First-principles data

Si vacancy near the interface of nitrided SiO2 on Si(110), depth 2.7 Å in Si (interface 1), site coordinated by 4 Si | DFT (r2SCAN) (remark: one site in one model; a nearby site is lower; a lower state of another sort isn't counted; the defect moves or rebonds away from this site; includes a wider rearrangement of the stack; its rebonding leaves an atom further out short of a bond; not converged with the cell's size; the same calculation in HSE06 missed its lab check) | transition level above valence band of Si (+1/0) 0.11 eV
Si monovacancy near the interface between Si4O5N2 and Si(001), depth 3.3 Å in Si (interface 2), site coordinated by 4 Si | HISS (remark: one site in one model; includes a wider rearrangement of the stack; the carrier is trapped on other atoms nearby; its rebonding leaves an atom further out short of a bond; not converged with the cell's size; a broken-symmetry spin state; the same calculation in HSE06 missed its lab check) | transition level above valence band of Si (+1/0) 0.44 eV
O vacancy near the interface of Hf0.5Zr0.5O2/SiO2 on Si(001), 0.6 Å into the amorphous SiO2 from interface 2, the first interface of SiO2 with Hf0.5Zr0.5O2, at a site bonded to 2 Si | DFT (r2SCAN) (remark: one site in one model; a metastable level in HSE06; the carrier is trapped on other atoms nearby; not converged with the cell's size; the same calculation in HSE06 missed its lab check) | transition level above valence band of Si (+2/+1) 0.74 eV
Si dangling bond backed by two Si and one O, with the dangling-bond Si swapped for Sb, near the HfO2 interface on Si(001), at a depth of 0.6 Å in Si, measured from interface 2 between its lower (001) face and HfO2 | TASK (remark: one site in one model; a metastable level in HSE06; the same calculation in HSE06 missed its lab check) | transition level above valence band of Si (0/-1) 0.86 eV | transition level above valence band of Si (-1/-2) 0.98 eV
O vacancy near the interface of HfO2/SiO2 on Si(001) (model 2), a-SiO2, 1.6 Å from interface 3, the 2nd SiO2/HfO2 interface, 1 Hf + 2 Si nearest neighbours | HISS (remark: one site in one model; one charge is only metastable; the defect moves or rebonds away from this site; not converged with the cell's size; the same calculation in HSE06 missed its lab check) | transition level above valence band of Si (+2/0) -0.16 eV
chlorine–nitrogen-vacancy complex in the vicinity of the Si(001)–Si3N4 interface, 0.1 Å from interface 1 on the Si side | hybrid DFT (HSE06) (remark: one site in one model; one charge is only metastable; includes a wider rearrangement of the stack; this method missed its lab check) | transition level above valence band of Si (-1/-2) 1.50 eV
interstitial H near the Si(001)/Si2N2O interface, 5.6 Å into the Si from interface 1, bonded to 2 Si at charge +1, bonded to 1 Si at charge -1 | hybrid DFT (HSE06) (remark: one site in one model; a metastable level; its depth differs with its charge; this method missed its lab check) | transition level above valence band of Si (0/-1) 0.67 eV | transition level below conduction band of Si (0/-1) 0.45 eV | transition level above valence band of amorphous Si2N2O (0/-1) 2.16 eV | transition level below conduction band of amorphous Si2N2O (0/-1) 2.85 eV